{"formula": "amorphous HfO2 with 6.7 OH per nm²", "case": "band of the Hf-O stretch of O bonded to Hf and Mo (mixed with the Mo-O stretch of OH bonded to Hf and Mo; Hf-O stretch of OH bonded to Hf and Mo; the higher in wavenumber of 2 such; one mode per cell) at the reacting site after the step O-H* + MoO2Cl2 → O-MoO2Cl* + HCl, 1.2 nm² cell", "xc": "r2SCAN+rVV10", "remark": "not checked against measurements; one small patch, and a learned potential made the glass; the product may have lower forms", "out-of-plane IR intensity per cell [km/mol]": 1.8}